Simulation summary

Sn2SO, ultrathin sheet, -2% biaxial strain in its plane
functional: PBE+D3(BJ)
remark: doubtful
ionization potential: 4.86 eV

SnO, ultrathin sheet, +1% biaxial strain in its plane
functional: PBE
ionization potential: 5.40 eV

AgCrP2Se6, ultrathin sheet
functional: r2SCAN
ionization potential: 5.61 eV

InGaSe2, ultrathin sheet
functional: HSEsol
remark: doubtful
ionization potential: 6.63 eV

VReSe2S2, ultrathin sheet, +1% uniaxial strain in its plane, at right angles to a shortest lattice vector
functional: r2SCAN
remark: doubtful
ionization potential: 5.52 eV

In5GaSe6, sheet
functional: r2SCAN+rVV10
remark: doubtful
ionization potential: 6.19 eV

WTe2, ultrathin sheet
functional: r2SCAN
ionization potential: 4.87 eV

Pb2SSe, sheet
functional: PBE
remark: doubtful
ionization potential: 4.42 eV

MoSeTe, ultrathin sheet
functional: PBEsol
ionization potential: 5.08 eV

Pb3GeSe4, sheet
functional: LAK
remark: doubtful
ionization potential: 3.92 eV

AlN, ultrathin sheet, -0.8% uniaxial strain along a shortest lattice vector
functional: PBE
ionization potential: 5.32 eV

NbReS3Se, ultrathin sheet
functional: PBEsol
remark: doubtful
ionization potential: 5.78 eV

CuI, ultrathin sheet
functional: PBE
ionization potential: 4.77 eV

GeS, ultrathin sheet
functional: PBEsol
remark: doubtful: it relaxed to a cell whose proportions differ from the given one's by over 8%
ionization potential: 4.55 eV

Sn2S3Se, sheet
functional: rSCAN
remark: doubtful
ionization potential: 6.59 eV

HfSn2S3Se3, ultrathin sheet
functional: PBEsol
remark: doubtful
ionization potential: 6.13 eV

WMoS4, ultrathin sheet, +1% biaxial strain in its plane
functional: PBE
ionization potential: 5.77 eV

WSSe, ultrathin sheet
functional: PBEsol
ionization potential: 5.38 eV

HfSSe, sheet
functional: LDA
ionization potential: 6.06 eV

BiSbSe2Te, sheet
functional: PBEsol
remark: doubtful
ionization potential: 5.69 eV

BaBi2Te4, sheet
functional: PBE0@PBE
ionization potential: 6.40 eV

MnBi2S4, ultrathin sheet
functional: revTPSS
ionization potential: 5.59 eV

GeSb2Te4, ultrathin sheet, -0.5% uniaxial strain in its plane, at right angles to a shortest lattice vector
functional: HSE06@PBE
remark: doubtful
ionization potential: 4.67 eV

GeTe, ultrathin sheet
functional: HSEsol
ionization potential: 4.24 eV